[DFT-r2SCAN] Ga₃Ir₂Rh in P4/mmm: mean interband ε2 from 800 to 2500 nm = 22
[DFT-r2SCAN] Ir₄FeY₂B₄ in Fmmm: mean interband ε2 from 800 to 2500 nm = 21
[DFT-r2SCAN] AuSr₄ in Pm-3m: mean interband ε2 from 800 to 2500 nm = 30
[DFT-r2SCAN] ZnCoTa₄ in P4/mcc: mean interband ε2 from 800 to 2500 nm = 39
[DFT-r2SCAN] Au₇Cu₅Ba in Imm2: mean interband ε2 from 800 to 2500 nm = 55
[r²SCAN+rVV10] PtLa₂As in Cmcm: mean interband ε2 from 800 to 2500 nm = 7.8
[DFT-r2SCAN] ZrGaSe in I4/mmm: mean interband ε2 from 800 to 2500 nm = 9.1
[DFT-r2SCAN] Cu₃Pd₂Eu in P6/mmm: mean interband ε2 from 800 to 2500 nm = 37
[DFT-r2SCAN] Ba2CaZn3Ge4 in P-4m2: mean interband ε2 from 800 to 2500 nm = 18
[DFT-r2SCAN] Ti₄GeC₂As in P-6m2: mean interband ε2 from 800 to 2500 nm = 32
[DFT-r2SCAN] Ta3PdN in Cmcm: mean interband ε2 from 800 to 2500 nm = 45
[r²SCAN+rVV10] TaHfTe₄ in C2/m: mean interband ε2 from 800 to 2500 nm = 15
[DFT-r2SCAN] CuIr₄La₂As₃ in P-4m2: mean interband ε2 from 800 to 2500 nm = 23
[DFT-r2SCAN] CuTa₂Si in Amm2: mean interband ε2 from 800 to 2500 nm = 25
[DFT-r2SCAN] YZrTaN3 in P21/m: mean interband ε2 from 800 to 2500 nm = 18
[DFT-r2SCAN] Zr5CuIn4 in P4/mmm: mean interband ε2 from 800 to 2500 nm = 35